[LDA] PbBr2 (No. 62), sheet, 1L: cleaving energy = 0.18 J m⁻²
[PBEsol] TiGe3O8 (No. 65): lattice parameter a = 6.319 Å, cell parameter along the b axis = 6.348 Å, c = 5.829 Å
[PBE+D3(BJ)] YCBr (C2/m): atomic volume = 21.2 Å³ per atom
[r²SCAN] (11-20)-oriented Mg2Sn2As3 surface (No. 160), t_film = 8.1 Å (remark: doubtful: it includes the strain energy of another functional's geometry): specific surface energy = 0.34 J m⁻²